1. (010) CuCrO₄ surface (space group P1̄): r²SCAN+rVV10 E_ads of H₂O (this calculation's functional) -0.71 eV
2. (110) Cs₃Ga₂AlTe₆ surface (space group I4/mcm): r²SCAN+rVV10 E_ads of H₂O (this calculation's functional) -0.83 eV